DFT results

sodium calcium iridium oxide NaCa$_{3}$IrO$_{6}$ [R$\bar{3}$c], gap: own, wavelength: 317, period: 100, width: 30, height: 150
functional: Meep, on r2SCAN with the gap of VASP's r2SCAN
wire-grid polarisation extinction ratio for 317 nm light: 1.9 dB
transmission of the wire grid at 317 nm: 88 %